Calculated properties

When the magnesium–magnesium complex ($\mathrm{Mg_{Hf}}$–$\mathrm{Mg_{Hf}}$) in polar orthorhombic hafnium oxide (#29) (charge -1, spin 1/2, about C1 symmetry, nucleus: O with 1 O at 1.33 Å, 2 Mg at 2.25 to 2.30 Å and 1 Hf at 2.50 Å, 1.33 Å from the atom with the most spin) is calculated with HSE06 (remark: this charge is never the stable one; the electron may be partly the host's own), the ¹⁷O principal hyperfine coupling constant (smallest in magnitude) is 41.6 MHz, the intermediate-magnitude principal value of the ¹⁷O hyperfine tensor is 44.9 MHz, the principal component of A(¹⁷O) with the largest absolute value is -182 MHz and the core spin-polarisation contribution to A$_{iso}$(¹⁷O) is 60.8 MHz.
When an H atom (neighbours In at 1.97 Å (which has 5 O), In at 2.07 Å (4 O), In at 2.24 Å (3 O); nearest O at 2.53 and 2.64 Å) at an O vacancy holding one H (charge -1; as H on metal; the missing O was bonded to 3 In; nearest metals In at 1.7 Å, In at 2.3 Å, In at 2.5 Å, In at 3.0 Å and In at 3.0 Å) in amorphous In-Zn-O with In:Zn = 2:1 is calculated with r2SCAN (remark: such values missed their lab check, which had only other elements; a learned potential made the glass; the structure isn't a minimum in HSE06; it may ionize in a larger cell; metals trap two of the electrons, and in HSE06 such forms are almost never as stable as charge +1; the sign means little, as η is near 1), the electric quadrupole coupling constant C_Q of the ²H nucleus is 0.026 MHz and the electric field gradient asymmetry parameter is 0.95.
When Zn and Sn co-doped wurtzite GaN (16.7% and 16.7% of cation sites, respectively) (unstressed, one Ga$_{32}$Zn$_8$Sn$_8$N$_{48}$ SQS, uniform polarity inversion across the flat-layer hexagonal state) is calculated with LDA (remark: the same calculation in r2SCAN+rVV10 missed its lab check; real films switch at far lower fields), the intrinsic switching field from the maximum slope of the energy path, forward is 32.7 MV/cm and the intrinsic E$_c$ from the steepest slope of the path (backward) is 32.3 MV/cm.
When an O atom (bonded to 2 In and 2 Ga at 1.90 to 2.31 Å) in amorphous In-Ga-O with In:Ga = 1:1 (pristine structure from quench run 7) is calculated with HSE06 on r2SCAN geometries (remark: such values missed their lab check; a learned potential made the glass), the C_Q (e²qQ/h) of ¹⁷O is 2.92 MHz.
When the ligand transfer O* + COCl2 → O-COCl* + Cl*, which hands Cl to a top Si atom (originally bonded to 4 O) on amorphous SiO$_2$ at a free-OH density of 1.4 nm⁻² (surface area of 1.45 nm² per cell) is calculated with r2SCAN+rVV10 (remark: one patch of a glass that a learned potential made; the site is in a strained three-membered ring; the surface is metastable, as it has a lower form), the d(Cl–Si) of the new bond in the product is 2.04 angstrom and the d(C–O) of the new bond in the product is 1.33 angstrom.
We ran PBEsol on HSE06 geometries on the carbon–yttrium complex ($\mathrm{C_{O}}$–$\mathrm{Y_{Zr}}$) in m-zirconia (charge +2, spin 1/2, on the O site with 3 Zr at a mean 2.09 Å, about C1 symmetry, nucleus: Zr with 6 O at 2.04 to 2.32 Å and 1 C at 2.54 Å, 2.54 Å from the atom with the most spin) (remark: the sign means little, as η is near 1) and found that its ⁹¹Zr quadrupole coupling constant C$_Q$ is 38.8 MHz.
We ran PBE0-D3(BJ)/SMD//B3LYP-D4 on the aqueous cleavage of the Si-N bond of Si(NH2)3-NH2 (a cluster model of silicon nitride) by H3PO4 (1 further explicit water, etchant at 1 mol/L, associative path) (remark: this method missed its lab check) and found that its Gibbs free energy of association of the separated reactants into the reactant complex at 25 °C is -38.9 kJ mol⁻¹, its Gibbs free energy of the first transition state (Si-O bond formation and H transfer) relative to the separated reactants at 25 °C is -13.4 kJ mol⁻¹, its free energy ΔG of the reaction intermediate referenced to infinitely separated reactants (adduct, 25 °C) is -97.8 kJ mol⁻¹, its relative free energy of TS2 at 25 °C (Si-N cleavage, separated reactants taken as zero) is -54.3 kJ mol⁻¹ and its ΔG of the product complex vs. separated reactants (25 °C) is -134.7 kJ mol⁻¹.
We ran PBEsol on charge-compensated Tm-doped tetragonal ZrO$_2$ (P42/nmc) with Tm on 6.25% of cation sites and vacancies on 1.56% of O sites (σ = 0, single SQS configuration, Zr$_{30}$Tm$_2$O$_{63}$) (remark: not checked against measurements) and found that its mean optical dielectric constant is 5.51.
We ran r2SCAN on Zr-for-Ir substitution at the Σ5 (310)[001] symmetric tilt grain boundary in IrAl of CsCl type (solute at the Ir site with the most free volume, 1 atom per 0.85 nm²) (remark: not checked against measurements) and found that its segregation energy relative to a substitutional site in bulk IrAl (negative = favorable segregation) is -2.83 eV.
We ran ωB97M-V/SMD//B3LYP-D4 with 12 explicit outer waters and a learned potential's vibrations on the aqueous conversion of [Ru(C2H7NO)2(H2O)2]²⁺ (octahedral, singlet, ligand bound by 2 alcohol OH and 2 amine N, protonated at coordinated alcohol O ×2) to [Ru(C2H7NO)2(H2O)4]²⁺ (octahedral, singlet, ligand bound by 2 amine N, protonated at alcohol O ×2) (balanced by liquid water; ligand, in any protonation state: ethanolamine) (remark: not checked against measurements; unsure by about 10 kJ/mol) and found that its standard Gibbs free energy change at 25 °C is 18.0 kJ mol⁻¹.
We ran r2SCAN on O on C's site with added H near the interface of nitrided SiO2 on the polar faces of 4H-SiC (3.3 Å into the 4H-SiC from interface 1 (4H-SiC Si face (0001), SiO$_2$ nitrided)) (remark: one site in one model; one charge is only metastable; the same calculation in HSE06 missed its lab check) and found that its ε(+3/+1) − E$_{VBM}$, 4H-SiC is -0.16 eV, its ε(+2/+1) − E$_{VBM}$, 4H-SiC is -1.44 eV and its ε(0/-1) − E$_{VBM}$, 4H-SiC is 2.64 eV.
When the product complex of the gas-phase protolysis MnCp2 + HCOOH → Mn(HCOO)Cp + CpH (sextet) is calculated with ωB97X-D3(BJ), the H–C separation for the bond created by the reaction is 1.10 angstrom and the H-C Mayer bond order (bond formed by the reaction) is 0.90.
When the surface reaction of adsorbed WBr₅ with adsorbed H, giving adsorbed WBr₄ and HBr, on Si-terminated tetragonal WSi₂(112) carrying 7.2 pre-adsorbed H per nm² (1.24 nm² cell) is calculated with r2SCAN+rVV10//rev-vdW-DF2 (remark: the same calculation in rev-vdW-DF2 missed its lab check on clean surfaces' barriers; the layer rearranges into a higher form than its reference, and a lower one may exist; the barrier may be too high, as the path starts above the reactants' lowest state), the energy barrier measured from the isolated adsorbed reactants is 2.20 eV.
When an S vacancy near the interface of amorphous Al2O3 on monolayer MoS2 (1.5 Å into the monolayer MoS2 from interface 1, at a site bonded to 3 Mo) is calculated with HSE06+D3(BJ) (remark: one site in one model; a broken-symmetry spin state; this method missed its lab check), the isotropic hyperfine coupling constant A$_{iso}$ of the 95Mo nucleus with the most spin density, charge state -1 is 42.2 MHz.
When the elementary step CH$_3$CH$_2$OH* → CH$_3$CH$_2$O* + H* on N(CH$_3$)$_2$-covered Mo(110) with 4.5 preadsorbed N(CH$_3$)$_2$ per nm² (in-plane cell area 1.12 nm²) is calculated with rev-vdW-DF2 (remark: this method missed its lab check on clean surfaces' barriers; the layer rearranges into a higher form than its reference, and a lower one may exist), the activation barrier relative to the adsorbed reactant is 0.26 eV and the transition-state energy relative to the separately adsorbed products is 1.86 eV.
We ran HSE06 on r2SCAN+rVV10 geometries on zinc-blende Al$_{0.75}$Sc$_{0.25}$N co-doped with 8.33% Ti on the cation sublattice and 8.33% C on the anion sublattice (σ = 0, single SQS configuration, Al$_{32}$Sc$_{12}$Ti$_4$C$_4$N$_{44}$) (remark: this method missed its lab check) and found that its calculated band gap E$_g$ (counting any defect levels) is 3.10 eV.
We ran rev-vdW-DF2//r2SCAN+rVV10 on the removal of one surface atom as Ge(g) on O/H-Ge(111) (one H atop every surface Ge, 1.6 O per nm²) (surface area of 1.25 nm² per cell) (remark: not checked against measurements; an upper bound) and found that its ΔE$_{removal}$ at the most favorable site found, with any ligands drawn from the surface is 5.06 eV.
We ran r2SCAN+rVV10 on a Cl atom (in Cl4W; bonded to W, and to Ru of the surface; one of 3 alike) of reacted WCl6 (split into Cl4W (on Ru) and 2 × Cl (on Ru)) on clean Ru(0001) surface (adsorbate coverage of 0.99 per nm²) (remark: other products may be lower) and found that its Cl–W bond length is 2.39 angstrom, its length of the Cl-Ru bond to the substrate is 2.42 angstrom and its height relative to the topmost heavy atom of the surface before adsorption is 2.5 angstrom.
When rs-ZnO with 2.08% Hf and 2.08% charge-compensating vacancies on the cation sites (σ = 0, single SQS configuration, Zn$_{46}$HfO$_{48}$) is calculated with HSE06 on r2SCAN+rVV10 geometries (remark: the same calculation in r2SCAN+rVV10 missed its lab check), the energy relative to the wurtzite phase is 219.6 meV per formula unit.
When the reaction WCl4* → WCl3* + Cl* (further dissociation; following WCl5 → WCl4* + Cl*; the grafted W is bonded to four Rh of the surface) on Rh(111) clean surface (A = 0.99 nm² per surface cell) is calculated with r2SCAN+rVV10 (remark: not checked against measurements; other bonds change too; r2SCAN+rVV10's magnetism here may be an artefact), the reverse activation energy is 0.26 eV.
When the band of the Si-Cl stretch of Cl bonded to Si (one mode per cell) at the reacting site after the step SiHCl3(g) → SiHCl2* + Cl* (at two neighbouring top atoms (bare Si and bare Si)) on otherwise hydrogen-terminated Si(111) surface (in-plane cell area of 1.2 nm²) is calculated with r2SCAN+rVV10 (remark: the product may have lower forms), the harmonic frequency is 516 1/cm and the harmonic band position after H → D exchange is 516 1/cm.
When the recoil ejection of O from the surface of bare anatase TiO2(001) (1.28 nm² slab at 0 K, O launched along the outward normal from 0.92 Å below the top atom, 3 bonds to substrate Ti) is calculated with RPBE on r2SCAN geometries (remark: not checked against measurements), the energy to remove a neutral O atom to infinity without relaxation is 7.81 eV.
When an O atom (neighbours Zn at 1.88 Å (which has 3 O), Zn at 1.99 Å (4 O), In at 2.22 Å (5 O), In at 2.39 Å (6 O); 2.98 Å from the defect) at an O vacancy (charge +2; the missing O was bonded to 1 Ga and 2 Zn; nearest metals Zn at 2.1 Å, Zn at 2.3 Å, Ga at 2.9 Å, Zn at 3.1 Å and Zn at 3.2 Å) in amorphous In-Ga-Zn-O (In:Ga:Zn = 1:1:4) is calculated with HSE06 ΔSCF on r2SCAN geometries (remark: not checked against measurements; a learned potential made the glass; without the cell's charged background, about 0.2 eV higher per unit of positive charge), the O 1s core-level shift (CLS) from the mean O binding energy in the pristine film is 0.27 eV.
When the saddle point for H migration into the Co/Si-terminated (110) surface of CoSi$_2$ (the weakest-bound atom of a 9.9 H atoms/nm² adlayer (8 per cell), others kept on the surface, between its most stable site within 2.15 Å below the surface and that 2.15–4.3 Å deep) is calculated with rev-vdW-DF2, the maximum displacement of a substrate atom due to all H atoms in the supercell is 0.37 angstrom and the host deformation energy E$_{def}$ (per cell, all H atoms combined) is 0.72 eV.
We ran LDA on polar orthorhombic (Pca21) HfO2 with Y on 12.5% of the cation sites and compensating vacancies on 3.12% of the O sites ((001) film at -2% biaxial strain, one quasi-random Hf28Y4O62 cell, single domain, axis 1 the long one and 3 along the polarization as counted from fluorite) (remark: not checked against measurements) and found that its piezoelectric strain coefficient d$_{33}$,f of a clamped thin film, normal to the film plane is -0.94 pm/V.
When reacted trisilylamine (split into H8NSi3 (on Cu and O) and H (on Cu)) on clean Cu$_2$O(111) slab (adsorbate coverage of 0.81 per nm²) is calculated with r2SCAN on r2SCAN+rVV10 geometries (remark: another termination may be more stable; the surface is metastable, as it has a lower form; other products may be lower), the E$_{vac}$(with adsorbate) − E$_{vac}$(without adsorbate) is -0.58 eV.
When the elementary step CH$_3$C(CH)NH$_2$* + * → CH$_3$C(C)NH$_2$* + H* on Pt(111) is calculated with RPBE//rev-vdW-DF2, the activation barrier relative to the adsorbed reactant is 0.35 eV.
When the gas-phase protolysis TaH2(NH2)Cp2 + NH3 → TaH(NH2)2Cp2 + H2 is calculated with ωB97M-V//ωB97X-D3(BJ), the κ$_{Eckart}$ (highest TS, 100 °C) is 1.7, the κ$_{Eckart}$ (highest TS, 200 °C) is 1.4, the κ$_{Eckart}$ (highest TS, 300 °C) is 1.2 and the κ$_{Eckart}$ (highest TS, 400 °C) is 1.2.
We ran PBEsol on polar orthorhombic (Pca21) Hf$_{0.5}$Zr$_{0.5}$O$_2$ with Tb on 18.8% of the cation sites and compensating vacancies on 4.69% of the O sites (fully relaxed (zero stress), one Hf$_{13}$Zr$_{13}$Tb$_6$O$_{61}$ SQS realization, single ferroelectric domain, Voigt axes 1 ∥ long lattice vector and 3 ∥ P counted from fluorite) (remark: not checked against measurements; the polar phase is strongly distorted; a more distorted form of the stress-free polar phase is lower) and found that its piezo coefficient d33 is -1.0 pm/V, its piezo coefficient d31 is 3.8 pm/V, its piezo coefficient d32 is -1.9 pm/V, its piezo coefficient d15 is 2.0 pm/V, its piezo coefficient d24 is 10.9 pm/V and its d$_{33}$,f of a substrate-clamped film along the c axis is -0.65 pm/V.
When SiH(CH$_3$)$_3$ on the (111) surface of iridium precovered with 7.8 chlorine atoms per nm² (in-plane cell area 1.03 nm²) is calculated with optB88-vdW//rev-vdW-DF2 (remark: the same calculation in rev-vdW-DF2 missed its lab check on clean surfaces; it may split as it lands; the search may have missed a lower arrangement of the layer), the change in adsorbate binding energy from the clean surface (positive = weakened, negative = strengthened) is 0.11 eV.
We ran HSE06 on substitutional defect Ag_Mo in an unsupported 2H-MoTe$_2$ sheet one monolayer thick (remark: not checked against measurements) and found that its ΔE$_f$(q = 0) with μ_Ag from fcc Ag and μ_Mo from bcc Mo is 3.95 eV.
When W on Hf's site near the interface of monoclinic HfO2(001) on amorphous SiO2 (1.1 Å into the monoclinic HfO2 from interface 2, at a site bonded to 7 O) is calculated with HSE06 (remark: one site in one model; this method missed its lab check), the CTL (+2/+1) relative to the m-HfO$_2$ VBM is 3.10 eV, the E$_{CBM}$(monoclinic HfO$_2$) − ε(+2/+1) is 2.58 eV, the (+2/+1) charge transition level above the a-SiO$_2$ VBM is 3.71 eV, the conduction band minimum of amorphous SiO$_2$ minus the (+2/+1) charge transition level is 3.76 eV, the CTL (+1/0) relative to the m-HfO$_2$ VBM is 3.76 eV and the E$_{CBM}$(monoclinic HfO$_2$) − ε(+1/0) is 1.93 eV.